Calculated properties

HISS gives a neutral S interstitial in Pb6S2Se3Te [P-3m1] (36-atom cell) a computed widest band gap in the vicinity of the Fermi level of 0.865 eV and a computed gap between the highest occupied and lowest unoccupied levels of 0.865 eV.
optB86b-vdW gives Pt2Ni [I4/mmm] a total magnetic moment per atom of 0.46 μB/atom.
r2SCAN+rVV10 predicts that a Sb-for-Te substitution (Sb_Te) in Mo2WS5Te [P3m1] (1 in 7) has a lattice parameter a of 3.225 Å, a c-axis length of 19.07 Å, a ⟨dNN⟩ (dopant site, 3-fold coordination) of 2.779 Å and a relative change in volume per atom of -0.283 %.
r2SCAN meta-GGA predicts that the Rh2Si(100) surface [Pnma] (8.0 Å film) has an average nearest-neighbor distance of 2.419 Å, a slab thickness between the outermost nuclei of 7.475 Å and a shortest interatomic contact of 2.396 Å.
PBEsol+DMFT predicts that a W-for-Al substitution (W_Al) in Heusler AlCo2Ti (1 in 8) has a maximum long-time d-shell magnetic moment in the paramagnetic phase of 0.478 μ_B and a largest instantaneous d-electron local moment of 1.589 μ_B.
r2SCAN+rVV10 predicts that the manganese aluminum germanide(100) surface [Pnma] (12.4 Å film) has a largest single-site spin moment (m_max) of 3.802 μ_B.
r2SCAN meta-GGA predicts that the Zr6C3O2(110) surface [C2/m] (4.7 Å film) has a near-Fermi-level density of states (DOS, window half-width ≈ 0.2 eV) of 0.614 states/eV per atom.
DFT (PBEsol) gives the Ga2InP3(100) surface [C2/m] (6.0 Å film) an electron affinity (EA) of 3.95 eV.
Experiment gives Ni3Mn (Pm-3m) an ordered moment of 3.2 μB (for Mn, ordered alloy). HSE06 hybrid DFT gives Ni3Mn [P63/mmc] (remark: doubtful: the cells may be in different spin or electronic states, so their differences needn't come from the stated change) a near-Fermi-level density of states (DOS, window half-width ≈ 0.4 eV) of 0.367 states/eV per atom, a near-EF spin polarization of -48.91 % and a largest single-site spin moment (m_max) of 4.025 μ_B.
DFT (PBEsol) gives the ordered Mg0.5Zn0.5O(100) surface [Pmma] (6.4 Å film) a γ_surf of 0.88 J/m^2.
r2SCAN+SOC predicts that a Mn-for-Ta substitution (Mn_Ta) in D022 tantalum trialuminide (11.1% Mn) has a near-Fermi-level density of states (DOS, window half-width ≈ 0.4 eV) of 0.187 states/eV per atom, a net spin magnetisation per cell of 2.451 μ_B, a largest single-site spin moment (m_max) of 2.957 μ_B and a maximum absolute local orbital moment of 0.030 μ_B.
DFT (PBEsol) predicts that GaPt6Ba2As [R-3m] has a C33 of 152.1 GPa, a C44 of 17.33 GPa, a Hill-averaged Poisson ratio of 0.386, a longitudinal acoustic velocity (polycrystalline average) of 3.551 km s⁻¹, a shear sound speed (polycrystalline) of 1.532 km s⁻¹ and a θD^el of 185.5 K.